DFT (PBEsol) predicts that the band of the antisymmetric Si-H stretch of SiH2 bonded to Ge and Si (one mode per cell) at the reacting site before the step SiH2* → SiH* + H* (bridging neighbouring atoms of two dimers in one row (Si and Ge)) on otherwise uncovered (001) face of silicon in its 2×1 reconstruction (simulation cell of 2.4 nm²) (remark: not checked against measurements) has an infrared band strength per cell for out-of-plane polarisation of 34 km/mol.
rev-vdW-DF2 predicts that the band of the antisymmetric C-H stretch of CH3 bonded to N (the higher in wavenumber of 2 such; one mode per cell) at the reacting site before the step O-H* + O-SiMe2(NMe2)* → (O)2SiMe2* + HNMe2 (earlier: SiMe2(NMe2)2 binds at O-H and loses NMe2 as HNMe2) on amorphous SiO$_{2}$ with a surface OH density of 4.1 nm⁻² (simulation cell of 1.5 nm²) (remark: not checked against measurements; one small patch, and a learned potential made the glass) has an infrared band strength per cell for out-of-plane polarisation of 1.3 km/mol.
r²SCAN+rVV10 gives the band of the bend of OH bonded to two Zr (the higher in wavenumber of 2 such; 6 modes per cell) on hydroxylated m-ZrO$_{2}$($\bar{1}$11) with 4.5 bridging OH/nm² (simulation cell of 1.3 nm²) (remark: not checked against measurements) an infrared band strength per cell for out-of-plane polarisation of 84 km/mol.
rev-vdW-DF2 predicts that the band of the rock of CH3 bonded to C (mixed with the C-C stretch of CH2 bonded to C and Si; skeletal bend at Si bonded to C, two Cl and N; the higher in wavenumber of 2 such; one mode per cell) at the reacting site after the step N-H* + Si(nPr)Cl3 → N-Si(nPr)Cl2* + HCl on (0001) face of beta-Si$_{3}$N$_{4}$ carrying 6.0 NH$_{2}$ sites and 6.0 NH sites per nm² (simulation cell of 1.5 nm²) (remark: not checked against measurements; the product may have lower forms) has an infrared band strength per cell for out-of-plane polarisation of 0.0 km/mol.
r²SCAN+rVV10 predicts that the band of the bend of OH bonded to three Zn (the higher in wavenumber of 2 such; one mode per cell) at the reacting site after the step O-H* + SiMe3(NMe2) → O-SiMe3* + HNMe2 on OH-terminated wurtzite ZnO(0001) (5.6 bridging OH nm⁻²) (simulation cell of 1.1 nm²) (remark: not checked against measurements; the slab has an unscreened polarization field; the product may have lower forms) has an infrared band strength per cell for out-of-plane polarisation of 0.5 km/mol.
DFT (PBEsol) predicts that the band of the umbrella of CH3 bonded to Si (3 modes per cell) at the reacting site after the step O-H* + SiMe3(NMe2) → O-SiMe3* + HNMe2 on hydroxylated α-Al2O3(0001), with 15.3 bridging OH per nm² (1.4 nm² cell) (remark: not checked against measurements; the product may have lower forms) has an infrared band strength per cell for out-of-plane polarisation of 31 km/mol.
DFT (PBEsol) predicts that the band of the C-H stretch of CH3 bonded to Ru and Si (the 2nd highest in wavenumber of 3 such; one mode per cell) at the reacting site before the step Cl* + SiMe3* → SiMe3Cl (earlier: SiMe3Cl dissociates at its bond to Cl) on bare Ru(0001) (1.0 nm² cell) (remark: not checked against measurements) has an infrared band strength per cell for out-of-plane polarisation of 1.4 km/mol.
DFT (PBEsol) predicts that the band of the Ge-O stretch of OH bonded to Ge (3 modes per cell) at the reacting site before the step O-H* + SiMe3(NMe2) → O-SiMe3* + HNMe2 on Ge(100)-2×1 saturated with one OH and one H per dimer (OH groups aligned on one side of the row) (simulation cell of 1.3 nm²) (remark: not checked against measurements; rough, from few k-points) has an integrated IR absorption intensity per cell, summed over both in-plane polarisations of 120 km/mol.
r²SCAN+rVV10 gives the band of the Si-Si stretch of SiH bonded to two Cl and Si (mixed with the motion of the slab's own bonds; symmetric Si-Cl stretch of Cl bonded to Si; one mode per cell) at the reacting site after the step SiH2Cl2(g) → SiHCl2* + H* (at the two atoms of one dimer (bare Si and bare Si)) on clean Si0.25Ge0.75(001)-2×1 (2.5 nm² cell) (remark: not checked against measurements; this method's intensities are noisy on Si and Ge, and weak ones by twofold or more; the product may have lower forms) an infrared band strength per cell for out-of-plane polarisation of 5.3 km/mol.
DFT (PBEsol) gives the band of the O-H stretch of weakly hydrogen-bonded OH bonded to Ga (6 modes per cell) on OH/H-terminated GaN(10$\bar{1}$0) (one OH on each surface Ga, one H on each surface N) (simulation cell of 1.0 nm²) (remark: not checked against measurements) an infrared band strength per cell for out-of-plane polarisation of 54 km/mol.
rev-vdW-DF2 gives the band of the bend of OH bonded to three In (the lower in wavenumber of 2 such; 3 modes per cell) on (111)-oriented bixbyite In$_{2}$O$_{3}$ with a hydroxylated surface (bridging OH: 3.4 nm⁻²) (simulation cell of 1.8 nm²) (remark: not checked against measurements) an infrared band strength per cell for out-of-plane polarisation of 5.5 km/mol.
DFT (PBEsol) gives the band of the O-H stretch of hydrogen-bonded OH bonded to Si (3 modes per cell) at the reacting site before the step O-H* + SiMe3(NMe2) → O-SiMe3* + HNMe2 on 4H-SiC(0001), with one OH on each top Si atom (1.0 nm² cell) (remark: not checked against measurements; an idealized termination) an infrared band strength per cell for out-of-plane polarisation of 24 km/mol.